First-principles data

CuCd3Os4O13F (Cm) | r2SCAN+U | shear modulus: 84 GPa | Young's modulus: 217 GPa
ordered MnSn$_{0.5}$Si$_{0.5}$O$_3$ (#33) | r2SCAN+U+rVV10 | volume: 11.9 Å³ per atom
NiPd$_2$O$_5$ (#9) | r2SCAN+U | formation energy: -0.68 eV per atom
Ag$_3$ScGeO$_5$ (#8) | r2SCAN | density: 6.64 g/cm³ | energy above competing phases: 31 meV/atom | cohesive energy: 4.64 eV/atom
Cs$_2$SrSnI$_6$ (#12) | r2SCAN | density: 4.34 g/cm³ | energy above competing phases: 11 meV/atom | cohesive energy: 2.88 eV/atom
KAlBi (#38) | r2SCAN | density: 4.26 g/cm³ | energy above competing phases: 128 meV/atom | cohesive energy: 2.48 eV/atom | states at Fermi level: 0.09 per eV per atom
SrCa4Si2 (C2/c) | r2SCAN (remark: the magnetic order is undecided) | magnetic moment: 0.27 μB per atom
NiPd$_2$ (#71) | PBEsol | largest atomic moment: 0.89 μB | magnetisation: 0.43 T | size of the spin polarisation at Fermi level: 81 % | lead of parallel spins over the best other order: 36 meV per magnetic atom
germanium(IV) sulfide (GeS$_2$) (#15) | r2SCAN+rVV10 | formation energy: -0.20 eV per atom; vs experiment: GeS2 (phase not stated): formation enthalpy = -125.4 kJ/mol (298 K)
CuVF$_3$ (#167) | r2SCAN+U | magnetic moment: 0.00 μB per atom
CrNb$_{14}$N$_{15}$ (#189) | r2SCAN | density: 7.62 g/cm³ | energy above competing phases: 31 meV/atom | cohesive energy: 6.79 eV/atom | states at Fermi level: 0.18 per eV per atom
Mg$_7$Al$_{22}$O$_{40}$ (#8) | HSE06 | calculated band gap: 5.60 eV
BaCoPtO$_4$ (#26) | r2SCAN+U | formation energy: -1.55 eV per atom
PON (P-1), no spin | r2SCAN+rVV10 | volume: 12.4 Å³ per atom
Ag2ZnSnS3 (C2) | r2SCAN+rVV10 | calculated least direct gap: 0.78 eV
YCo$_4$Cu (#187) | r2SCAN | magnetic moment: 0.98 μB per atom
Fe2GaGe (P4/mmm) | r2SCAN | density: 7.94 g/cm³ | cohesive energy: 3.90 eV/atom | states at Fermi level: 0.555 per eV per atom
YWO$_4$ (#13) | r2SCAN+U | volume: 12.2 Å³ per atom
Mn$_2$AlO$_2$F$_3$ (#29) | r2SCAN+U | magnetic moment: 0.00 μB per atom
InMoO$_3$ (#2) | r2SCAN | volume: 12.2 Å³ per atom
Zr$_2$VSi (#85) | r2SCAN | density: 5.98 g/cm³ | energy above competing phases: 46 meV/atom | cohesive energy: 5.75 eV/atom | states at Fermi level: 0.58 per eV per atom
V$_2$MoSe$_6$ (#12) | r2SCAN+rVV10 | formation energy: -0.74 eV per atom
CsPO3 (Pma2) | r2SCAN0 | volume: 19.3 Å³ per atom
Zr$_3$O$_7$ (#7) | r2SCAN+rVV10 | magnetic moment: 0.00 μB per atom